Calculated properties

| Compound | Symmetry | Case | Theory | Remark | Result |
|---|---|---|---|---|---|
| a-SiO2 with an OH site density of 4.1 sites/nm² | - | reaction O-H* + HfCp2Cl2 → O-Hf(C5H5)Cl2* + CpH (HfCp2Cl2 = dichlorobis(cyclopentadienyl)hafnium) at a full inhibitor layer of (dimethylamino)trimethylsilane (bound by SiMe3(NMe2) + H* → SiC3H9* + C2H7N; 2.8 per nm²), 1.45 nm² cell | ωB97M-V//r2SCAN+rVV10 | not checked against measurements; one patch of a glass that a learned potential made; the slab has a lower form | reaction energy including product desorption, relative to the separated reactants 0.66 eV |
| dimer-reconstructed Si(100)-(2×1) surface with each dimer atom capped by one F | - | etch step F2(g) → F (on a further Si) + F (on its neighbour Ge and a further Si), with the surface's Ge-Si parted (the first reaction of F2 near the Si-Ge back bond of (*Ge)2SiF2; once the site has reacted with 1 F2; Ge in place of two of the site's Si neighbours), 1.18 nm² cell | RPBE//r2SCAN+rVV10 | r2SCAN+rVV10 missed its lab check on barriers; another bond may react more easily; the saddle may be that of another motion | E(TS) − E(adsorbed state) 0.10 eV; E_TS relative to the separated reactants 0.26 eV; backward reaction barrier 4.99 eV; largest cumulative energy rise between any state and a later one on the reaction pathway 0.26 eV |
| neutral Ca atom interacting with a neutral Xe atom in vacuum | - | lowest electronic state found, head-on collision, by centre-of-mass energy | scalar-relativistic Hartree-Fock | not checked against measurements | minimum interatomic separation R_min in a collision at 1 eV 2.919 Å; minimum interatomic separation R_min in a collision at 3 eV 2.422 Å; minimum interatomic separation R_min in a collision at 10 eV 1.985 Å; minimum interatomic separation R_min in a collision at 30 eV 1.607 Å; minimum interatomic separation R_min in a collision at 100 eV 1.206 Å; minimum interatomic separation R_min in a collision at 300 eV 0.890 Å |
| native oxide of molybdenum, modeled as amorphous MoO3 with 4.1 OH per nm² | - | reaction OH* + AcOH → OAc* + H2O (AcOH = acetic acid), 1.46 nm² cell | ωB97M-V//r2SCAN+rVV10 | not checked against measurements; one patch of a glass that a learned potential made | ΔE_rxn (separated reactants → adsorbed products) -0.53 eV; reaction energy including product desorption, relative to the separated reactants -0.03 eV; reaction energy for desorption of the gaseous product 0.50 eV |
| N(CH3)2 on the Al/Ir-terminated (110) surface of IrAl | - | - | rev-vdW-DF2 | - | q_ads (Bader) -0.59 e; ΔWF on adsorption, 1.02 nm² per adsorbate -0.68 eV; upper end of the adsorbate's harmonic vibrational spectrum 2972 cm-1 |
| Se-doped InP (F-43m, 7.3×10²⁰ cm⁻³, 3.7% of P sites substituted) | - | periodic array of neutral dopants, at the undoped r2SCAN+rVV10 lattice, no spin-orbit coupling | HSE06 on r2SCAN geometries | this method missed its lab check; the sampled k-points may miss some valleys | shift of the absorption edge to higher energy in the dopant-free host with the same number of extra electrons in jellium 1.085 eV; optical effective mass for the same electron doping modelled by a uniform neutralising background instead of dopants 0.271 mₑ; unscreened plasma energy ħω_p of the undoped host at the same electron density in jellium 1.92 eV |
| YAu2Si2 | I4/mmm | - | r2SCAN | not checked against measurements | areal ballistic conductance for transport normal to the (001) plane 0.439 ×10¹⁵ S/m²; areal ballistic conductance for transport normal to the (100) plane 0.421 ×10¹⁵ S/m²; areal ballistic conductance for transport normal to the (110) plane 0.414 ×10¹⁵ S/m²; areal ballistic conductance for transport normal to the (101) plane 0.433 ×10¹⁵ S/m²; areal ballistic conductance for transport normal to the (111) plane 0.420 ×10¹⁵ S/m²; ballistic conductance per area, mean over all planes 0.436 ×10¹⁵ S/m² |
| dissociation of SiCl3I* into SiCl3* and I* on Si-terminated hexagonal MoSi2(10-11) | - | - | harmonic transition-state theory on rev-vdW-DF2 | this method missed its lab check on barriers; the surface itself rearranges | log10 of the reverse rate coefficient in s⁻¹ per surface site at 300 °C, for unit coverages of the reacting species 0.7 |
| amorphous In-Ga-Zn-O (In:Ga:Zn = 3:2:1) | - | In atom (bonded to 6 O; 3.85 Å from the defect) at interstitial H (charge -1; as a hydroxyl; nearest metals Ga at 2.4 Å, In at 2.8 Å, In at 2.9 Å, In at 3.1 Å and Ga at 3.1 Å) | r2SCAN | such values missed their lab check, which had only other elements; a learned potential made the glass; metals trap two of the electrons, and in HSE06 such forms are almost never as stable as charge +1; includes a lasting rearrangement of the glass | ¹¹⁵In NQCC (C_Q) 189 MHz; η_Q 0.61 |
| aqueous reaction Si(OH)(CH3)2(OSi(OH)3) + H3PO4 → Si(OH)(CH3)2(OP(O)(OH)2) + Si(OH)4 | - | undissociated molecules at 1 mol/L in pure water, no explicit solvent | ωB97M-V/C-PCM//B3LYP-D4 | checked against only a few measurements | reaction Gibbs energy Δ_rG at 25 °C 0.8 kJ mol⁻¹ |
| reaction Ru(Me-amd)(CO)2* → Ru(CO)2* + Me-amd* on Ru(0001) | - | Me-amd: N,N'-dimethylacetamidinate | optB88-vdW//rev-vdW-DF2 | the same calculation in rev-vdW-DF2 missed its lab check; DFT didn't follow the whole path | activation barrier relative to the adsorbed reactant 1.10 eV |
| hydrogen interstitial (H_i) in a-In-Ga-Zn-O with In:Ga:Zn = 3:1:2 | - | 168-atom sample no. 4 | r2SCAN | a learned potential made the glass; not checked against measurements; the RPA puts such levels lower in energy; the trap may ionise in a larger cell | +1/-1 transition level depth below the conduction band edge, from the global-minimum site of each charge state -0.98 eV |
| Co(C2H4)Cl* → CoCl* + C2H4* on Al/Co-terminated CoAl(110) | - | - | harmonic transition-state theory on r2SCAN+rVV10//rev-vdW-DF2 | the same calculation in rev-vdW-DF2 missed its lab check on barriers; the energy of spin polarization is rev-vdW-DF2's; the program warned about an electronic state; may be too high, as its change with spin is borrowed; the slab's lower magnetic state isn't used | log10 of the reverse rate coefficient in s⁻¹ per surface site at 300 °C, for unit coverages of the reacting species 5.8 |
| B1-phase AlN with Dy occupying 8.33% of cation sites | - | stress-free, one quasi-random Al44Dy4N48 cell | r2SCAN+rVV10 | this method missed its lab check | total energy difference with respect to the wurtzite phase 353.8 meV per formula unit |
| amorphous In-Zn-O with In:Zn = 2:1 | - | O atom (bonded to 3 In and 1 Zn at 1.99 to 2.33 Å), defect-free, quenched sample 1 | r2SCAN with semicore states | such values missed their lab check; a learned potential made the glass | ¹⁷O C_Q -3.57 MHz |
| gaseous RuF3(OH)⁺ | - | cation of: trifluoro(hydroxo)ruthenium | ωB97M-V//ωB97X-D3(BJ) | - | spin multiplicity of the lowest electronic state 2 |
| gas-phase dissociative electron attachment e⁻ + Te(iPr)2 → Te(iPr) + iPr⁻ | - | - | PBE0-D3(BJ)//ωB97X-D3(BJ) | not checked against measurements; a structure keeps a stray imaginary mode | thermochemical threshold at 0 K 2.39 eV |
| cubic platinum | Fm-3m | in tension along [110], other stresses relaxed | r2SCAN | a lower, probably false magnetic state was set aside; sensitive to the electronic smearing | σ_true at 5% tensile strain 1.45 GPa |
| aqueous cleavage of the Si-Si bond of SiH(OSiH3)2-SiH3 (a cluster model of silicon's native oxide) by water | - | 3 further explicit waters, in pure water, associative path | r2SCAN-D4/SMD//B3LYP-D4 | this method missed its lab check | Gibbs free energy barrier at 25 °C (largest rise from the reactants or any preceding minimum) 92.9 kJ mol⁻¹; log10 of the Eyring rate constant per bond (s⁻¹) in pure water at 25 °C -3.5 |
| Cu(110) substrate with a pseudomorphic Re coating | - | - | RPBE | the same calculation in r2SCAN+rVV10 missed its lab check on wetting | energy cost per film atom of growing monolayer 1 from strain-free bulk metal (negative when wetting is favoured) 2.22 eV; ΔE_f (ML 2) per atom vs. unstrained bulk metal -0.41 eV; ΔE_f (ML 3) per atom vs. unstrained bulk metal 0.56 eV; Δγ for the first monolayer, bulk-metal reference 3.73 J m⁻²; energy released per atom on forming the first monolayer from free gas-phase atoms (positive if exothermic) 4.82 eV; energy per film atom to move the first monolayer from on top of the substrate to just below its top layer -0.95 eV |
| an O vacancy near the interface of amorphous HfO2 on amorphous In3GaZn2O8 | - | 1.2 Å into the amorphous HfO2 from interface 2, total charge +2, reaction: H in the O vacancy + H on a nearby anion → the vacancy + H2 | HISS | one path at one site in one model; an end point may not be fully relaxed; may include a change elsewhere in the stack; not checked against measurements | activation energy for the reverse reaction, E_a,r 0.28 eV |
| a-TiO2 with an OH site density of 4.1 sites/nm² | - | tricarbonyl(trimethylenemethane)ruthenium adsorbed on a full inhibitor layer of butanethiol (bound by BuSH + OH* → C4H9S* + H2O; 2.7 per nm²), less one molecule per cell,, 1.46 nm² cell, gas at 10 Pa | transition-state theory on optB88-vdW//r2SCAN+rVV10 | not checked against measurements; one patch of a glass that a learned potential made; with estimated vibrations | log₁₀ of the equilibrium fractional surface coverage of the undissociated molecule at 250 °C, reactions excluded -6.9 |
| wz-GaN with Ge and compensating vacancies on 12.5% and 4.17% of the cation lattice sites, respectively | - | stress-free, one quasi-random Ga40Ge6N48 cell, lowest unconstrained path found for polarization reversal in 48 formula units | r2SCAN | not checked against measurements | transition-state energy for polarization switching, relative to the initial polar state 102.6 meV per formula unit |
| amorphous InGaZnO4 (cooled at 270 K/ps) | - | Zn atom (with a share of the trapped electrons; neighbours O at 1.96, 2.03 and 2.26 Å; nearest metal Zn at 2.76 Å; 1.49 Å from the defect) at an O vacancy (charge 0; the missing O was bonded to 2 In and 2 Zn; nearest metals Zn at 1.5 Å, Zn at 1.9 Å, In at 1.9 Å, In at 2.4 Å and Ga at 3.5 Å) | HSE06 on r2SCAN geometries | such values missed their lab check; a learned potential made the glass; the sign means little, as η is near 1 | C_Q(⁶⁷Zn) -17.5 MHz; η_Q 0.92 |